Simulation summary

Mo$_{10}$WTi$_{3}$Ta$_{2}$ in Pmmm, orthorhombic was studied in EAM (force field), where its bulk modulus equals 226 GPa.

MnSrBa$_{2}$S$_{6}$ in Fm$\bar{3}$m, cubic was studied in DFT-PBEsol, where its density equals 4.062 g/cm³, its mean distance to the nearest neighbour equals 2.561 Å, its lattice constant a equals 9.989 Å and its mean distance from S to its nearest neighbour equals 2.257 Å.

YZr2Ni9 in R-3m was studied in hybrid DFT (HSE06), where its volume equals 13 Å³/atom.

Within hybrid DFT (HSE06), a neutral C-site vacancy in CrTi$_{4}$CN$_{4}$ in R$\bar{3}$m, rhombohedral (40-atom host supercell) is found to have a net spin moment of the cell of 10.28 μB and a largest spin moment on one atom of 2.533 μB.

A (100)-oriented film of MoV$_{6}$ (approximately 9 Å thick, {332} in cubic notation, with titanium replacing the outermost vanadium) was studied in DFT-PBEsol, where its work function equals 3.5 eV.

Pt replacing Li (next to 1 As, 3 Li and 2 Sb) in ordered CsLi$_{2}$As$_{0.5}$Sb$_{0.5}$ in Pmm2, orthorhombic (1 in every 16 substituted) was studied in DFT (r2SCAN) (remark: doubtful), where its net spin moment of the cell equals 0.500 μB and its largest spin moment on one atom equals 0.148 μB.

Within DFT (r2SCAN), Po replacing Te (next to 4 Ag and 2 Sb) in Ag$_{3}$SbTe$_{4}$ in C2/m, monoclinic (1 in every 12 substituted) is found to have a lattice constant a of 11.77 Å, a lattice constant b of 8.467 Å, a lattice constant c of 4.360 Å, a mean distance from the doped site to its 6 nearest neighbours of 3.062 Å and a change in volume per atom of 0.916 %.

corundum-type Ti$_{2}$O$_{3}$ was studied in LDA (VWN), where its density of states within about 0.4 eV of the Fermi level equals 0.599 states/eV per atom.

A neutral Ag vacancy (next to 9 Ag, 2 Ca and 1 Zn) in CaAg11Zn in P-1 (26-atom cell, from the pure elements) was studied in PET-OMAD-S (machine-learned potential), where its formation energy equals 0.9 eV.

Within SCAN+rVV10, CdCu$_{2}$GeSe$_{2}$S$_{2}$ in Fmm2, orthorhombic (remark: doubtful: it includes the strain energy of another functional's geometry) is found to have a formation energy of -0.4 eV/atom.

The (0001) surface plane of ordered W$_{0.6}$Mo$_{0.4}$ in R$\bar{3}$m, rhombohedral (slab thickness = 4.5 Å) was studied in PET-MAD-S 1.6 (machine-learned potential), where its surface energy equals 3.8 J/m2.

The (110) surface of La2CrGa6 in Fm-3m (9.4 Å film) was studied in hybrid DFT (HSE06) (remark: not the ground state), where its computed band gap equals 0.0 eV.

MoPt2Ag in P4/mmm was studied in EAM (force field), where its elastic constant C44 equals 49.03 GPa, its Poisson's ratio (Hill average) equals 0.381, its longitudinal speed of sound in a polycrystal equals 3.655 km/s, its transverse speed of sound in a polycrystal equals 1.605 km/s and its elastic Debye temperature equals 215.5 K.

Li replacing Ti in Ti$_{2}$C in I4$_{1}$/amd, tetragonal (1 in every 16 substituted) was studied in rMS-RPBEl, where its density of states within about 0.4 eV of the Fermi level equals 0.573 states/eV per atom.

Within DFT (r2SCAN), FeMn$_{3}$Y$_{2}$Si$_{4}$ in P$\bar{4}$m2, tetragonal is found to have a density of states within about 0.4 eV of the Fermi level of 0.544 states/eV per atom, a spin polarisation near the Fermi level of -4.88 % and a largest spin moment on one atom of 2.720 μB.

Ta substituting for Ti (next to 8 Ga and 4 Ti) in Ti3Ga5 in Pmmm (1 in 12) was studied in DFT-PBEsol, where its density of states within about 0.4 eV of the Fermi level equals 0.485 states/eV per atom.

A neutral P antisite on the Pd site in PdRb$_{2}$P$_{2}$ in Cmcm, orthorhombic (30-atom host supercell) was studied in SCAN+rVV10, where its computed widest gap near the Fermi level equals 0.605 eV and its computed gap between filled and empty levels equals 0.266 eV.

A neutral N vacancy (site 2 of 8) in HfTa2Nb5N8 in P1 (32-atom cell) was studied in PBEsol+DMFT, where its largest lasting moment of a d shell in the paramagnet equals 0.067 μB and its largest instantaneous moment of a d shell equals 1.611 μB.

Within DFT (r2SCAN), the (110) surface of MgYAuCu in F-43m (7.1 Å film) (remark: doubtful) is found to have a density of states within about 0.2 eV of the Fermi level of 0.492 states/eV per atom.

Within N12-SX, the (001) surface plane of ordered Ge$_{0.4}$Si$_{0.6}$ in C2/c, monoclinic (H-terminated 9.3 Å slab) is found to have an ionization potential of 5.1 eV.

Within DFT (r2SCAN), the (010) surface plane of MoTiV$_{2}$O$_{8}$ in Immm, orthorhombic (slab thickness = 9.8 Å) is found to have a mean distance to the nearest neighbour of 1.877 Å, a distance between the film's outermost nuclei of 8.931 Å and a shortest distance between two atoms of 1.781 Å.

TiSnAg$_{2}$Te$_{4}$ in Fmm2, orthorhombic was studied in DFT-PBEsol, where its volume equals 32 Å³/atom.

The (100) surface plane of NpAsTe in P4/nmm, tetragonal (slab thickness = 4.1 Å) was studied in DFT-PBEsol, where its density of states within about 0.2 eV of the Fermi level equals 2.232 states/eV per atom, its spin polarisation near the Fermi level equals 95.90 % and its largest spin moment on one atom equals 3.498 μB.

Within hybrid DFT (HSE06), Cr replacing Ti in rhombohedral TiBaO$_{3}$ (dopant: Cr, 25%) is found to have a computed gap between filled and empty levels of 2.529 eV, a net spin moment of the cell of 2 μB and a largest spin moment on one atom of 1.715 μB.